Computed values

Crystal  Space group  System  Functional  Remark  Pt site-projected magnetic moment inside the PAW augmentation sphere, defect charge -2 [Bohr magnetons]
ordered Ga0.875Al0.125As  #216  point defect Pt_Al, ordered alloy  r²SCAN  the spin is unsure  0.33